Calculated properties

Compound; Symmetry; Method; Unit-cell edge length a [Å]; Lattice parameter c [Å]
MnSm2SrO5; P4/mbm, No. 127; PBE+U; 6.668; 5.725